{"compound": "CsCuZrS3", "space_group": "Cmcm", "method": "r²SCAN", "hole mass (along a) [m_e]": 0.33, "hole mass (along c) [m_e]": 0.83, "hole mass (along b) [m_e]": 29}
{"compound": "Sr2LaYSe4", "space_group": "P2/m", "method": "r2SCAN+rVV10", "field gradient Vzz (La) [×10²¹ V/m²]": -1.18, "field gradient's asymmetry (La)": 0.99, "quadrupole coupling size (La) [MHz]": 5.85, "highest NQR line (La) [MHz]": 1.12, "field gradient Vzz (Y) [×10²¹ V/m²]": -0.53, "field gradient's asymmetry (Y)": 0.43}